As measured, SnS2 (P-3m1) has an electron affinity of 4.2 eV. At the r²SCAN+rVV10 level, a nanosheet of 4H-tin disulfide (thickness of 4 layers) shows a conduction band minimum below the vacuum level of 5.37 eV. In experiments on Sb2Se3 (Pnma), the electron affinity is 4.15 eV. At the r2SCAN level, a nanosheet of orthorhombic antimony selenide (space group Pnma, #62) (thickness of 4 layers) shows a conduction band minimum below the vacuum level of 4.20 eV. According to PBE0@PBE, a nanosheet of monoclinic HfSSe (space group Cm, #8) (1 monolayer) has a conduction band minimum below the vacuum level of 4.32 eV. At the r2SCAN level, rhombohedral silver tantalate (11-20) (space group R-3c, #167) (8.2 Å thick film) shows a conduction band minimum below the vacuum level of 3.79 eV.